Computed values

With DFT (PBEsol), we obtain for cubic monocalcium silicate perovskite (space group Pm-3m) an effective mass of electrons of 0.38 m₀.
Calculations on tetragonal GdYIn₂Al₄ (space group P4/mmm) with r2SCAN meta-GGA yield an elastic tensor component C13 of 32.35 GPa, an elastic tensor component C33 of 146.4 GPa, an elastic tensor component C44 of 56.98 GPa, a highest spin moment of any atom of 7.118 Bohr magnetons, a Poisson's ratio (Voigt–Reuss–Hill average) of 0.185 and an aggregate compressional wave velocity VP of 5.054 km s⁻¹.
With DFT (PBEsol), we obtain for orthorhombic ordered In₀.₇₅Ga₀.₂₅As₀.₅Sb₀.₅ (space group Pmm2) a crystallographic density Dx of 5.614 g/cm^3, an average nearest-neighbor distance of 2.658 angstrom, a lattice parameter a of 4.376 angstrom, a unit-cell edge length b of 4.391 angstrom, a lattice constant c of 12.43 angstrom and a mean distance between the gallium site and the 4 closest atoms of 2.600 angstrom.
With MACE-MPA-0 (machine-learned potential), we obtain for Au4CuGa (space group Cmmm) a VRH shear modulus G of 15.77 GPa, an isotropic Young's modulus in the Voigt–Reuss–Hill (VRH) scheme of 45.33 GPa, a Poisson's ratio (Voigt–Reuss–Hill average) of 0.437, an aggregate compressional wave velocity VP of 3.039 km s⁻¹, a S-wave velocity of the polycrystalline material of 1.016 km s⁻¹ and a Debye temperature ΘD from the average sound velocity of 134.7 K.
With DFT (PBEsol), we obtain for orthorhombic ordered Mo₀.₅W₀.₅TlO₄ (space group Cmmm) a V/N of 13.2 Å³ per atom.
With r2SCAN meta-GGA, we obtain for tetragonal Li₄WO₅ (space group I4) an elastic tensor component C44 of 94.69 GPa, a Poisson's ratio (Voigt–Reuss–Hill average) of 0.179, an aggregate compressional wave velocity VP of 5.407 km s⁻¹, a S-wave velocity of the polycrystalline material of 3.381 km s⁻¹ and a Debye temperature ΘD from the average sound velocity of 536.3 K.
Calculations on CsRb3S2 (space group P-4m2) with vdW-DF-C09 yield a calculated minimum vertical band gap of 1.985 eV.
With PET-OMAD-S+D3(BJ) (machine-learned potential), we obtain for monoclinic C₃₂H₁₆O₆ (space group P2₁/c) (at 1 GPa) a lowest zone-centre optic mode frequency (negative when imaginary) of 22.67 cm-1.
Calculations on cubic tungstic oxide (WO₃) (space group Pm-3m) (at 20 GPa) with r2SCAN meta-GGA (remark: doubtful) yield an effective mass of electrons of 0.26 m₀. Experimentally, WO3 (P21/c) at ambient pressure has an electron mass of 0.9 m_e (298 K, approximate value).
Calculations on tetragonal Pt₅InGe (space group P4/mmm) (+1.5% biaxial strain in the (001) plane) with r2SCAN meta-GGA yield a V/N of 16.5 Å³ per atom.
Calculations on trigonal Sr₃Ga₃Ge₂TaO₁₄ (space group P321) (+3% biaxial strain in the (0001) plane, other dimensions held) with HSE06 hybrid DFT (remark: doubtful) yield a hole conductivity effective mass (directional harmonic mean) of 3.182 m₀.
Calculations on orthorhombic ordered Sr₀.₅Ca₁.₅IrAgN (space group Pmna) with DFT (PBEsol) yield a K0 of 85 GPa.
Calculations on tetragonal NpSi₃ (space group P4/mmm) (+1.6% biaxial strain in the (001) plane) with PBEsol+D3(BJ) yield a DOS near EF (about ±0.4 eV) of 1.095 states/eV per atom, a highest spin moment of any atom of 2.050 Bohr magnetons, an energy relative to the unstrained structure of 7.421 meV per atom and a mean in-plane stress σ∥ (positive = tensile) of 4.567 GPa.
Calculations on cubic InSn₂TaO₆ (space group Fm-3m) with r2SCAN meta-GGA (remark: doubtful) yield a k (589 nm) of 0.001.
Calculations on orthorhombic Lu₃FeO₆ (space group Cmc2₁) (on the lattice of La3FeO6) with DFT (PBEsol) yield a reflectance R at λ = 589 nm of 17.85 %, an index of refraction n for 589 nm light of 2.463, a k (589 nm) of 0.023, an index of refraction n for 193 nm light of 2.309 and a k (193 nm) of 1.034.
Calculations on Co3Pt3Cu (space group Cm) (+2.25% shear strain between [001] and [010]) with r2SCAN meta-GGA yield a DOS near EF (about ±0.2 eV) of 0.720 states/eV per atom, a spin polarization around the Fermi energy of -59.38 % and a highest spin moment of any atom of 2.085 Bohr magnetons.
Calculations on FeO2Cl (space group C2/m) with r2SCAN meta-GGA yield a net spin moment of 0.00 μ_B/atom.
With DFT-LDA, we obtain for trigonal MgCdZn₄Te₆ (space group P3m1) an effective mass of electrons of 0.09 m₀.
Calculations on Y4AsSb2Se (space group P2/m) with r2SCAN meta-GGA yield a crystallographic density Dx of 5.781 g/cm^3, an average nearest-neighbor distance of 2.965 angstrom, a lattice parameter a of 7.343 angstrom, a unit-cell edge length b of 4.241 angstrom, a lattice constant c of 7.362 angstrom and an interaxial angle β in the conventional cell of 109.4 deg.
With r2SCAN meta-GGA, we obtain for Zr3O (space group P6322) (+0.5% biaxial strain in the (0001) plane) a (0001) out-of-plane strain of -0.355 %.
Calculations on tetragonal YSbS (space group P4/nmm) with r2SCAN meta-GGA yield an E_f of -1.62 eV per atom.
Calculations on Sc4RuCo3 (space group P4/mmm) with DFT (PBEsol) (remark: doubtful: the k-mesh, or the interpolation on it, may be too coarse) yield a DOS near EF (about ±0.2 eV) of 0.371 states/eV per atom.
Calculations on orthorhombic CrIr₂ (space group Cmcm) with HSE06 hybrid DFT (remark: doubtful: it includes the strain energy of another functional's geometry) yield an E_f of 0.20 eV per atom.
Calculations on trigonal Ti₂SiMoC₄ (space group P3m1) (-2% biaxial strain in the (0001) plane) with rMS-RPBEl yield a DOS near EF (about ±0.4 eV) of 0.353 states/eV per atom.
With BLYP, we obtain for tetragonal vanadium(IV) oxide (VO₂) (space group I4₁/a) (on the lattice of NbO2) a net spin moment of 0.33 μ_B/atom.
With r2SCAN meta-GGA, we obtain for hexagonal CeFe₂Al₃ (space group P6/mmm) (remark: doubtful) a net spin moment of 0.00 μ_B/atom.
With r²SCAN+D3(BJ), we obtain for rhombohedral C₄Cl₃CoO₄Sn (space group R3) a lowest zone-centre optic mode frequency (negative when imaginary) of 49.99 cm-1.
Calculations on orthorhombic NbMo₃C₄ (space group Fmm2) with PET-OMat-S (machine-learned potential) yield an E_f of -0.22 eV per atom.
Calculations on In7GaSe4S4 (space group P3m1) (+1.5% biaxial strain in the (0001) plane) with r²SCAN+D3(BJ) yield a calculated Eg of 0.75 eV.
With DFT (PBEsol), we obtain for tetragonal ordered Cs₀.₅Rb₀.₅Br₀.₅I₀.₅ (space group P4/mmm) (-2% uniaxial strain along [100]) a lattice constant c of 7.205 angstrom, a crystallographic density Dx of 3.657 g/cm^3, an average nearest-neighbor distance of 3.602 angstrom, a minimum first-shell coordination distance d_min of Cs of 3.602 angstrom, a longest Cs–neighbour distance in the first coordination sphere of 3.662 angstrom and a ⟨ε⊥⟩ of 0.734 %.
With HSE06 hybrid DFT, we obtain for InGa4PSb4 (space group I-4) a calculated Eg of 0.86 eV.
Calculations on monoclinic PtTa₂Te₆ (space group C2/m) with r²SCAN+D3(BJ) yield a DOS near EF (about ±0.2 eV) of 0.441 states/eV per atom.